{"formula": "LiC5", "sg": "Cmmm", "case": "(001) facet", "xc": "r2SCAN", "surface energy [J/m2]": 0.44}